When Pb at the In position (PbIn) in In2GaBSb4 (space group Pmm2) (1 out of 8) is calculated with r2SCAN+SOC, the density of states within about 0.4 eV of the Fermi energy is 0.166 states/eV per atom.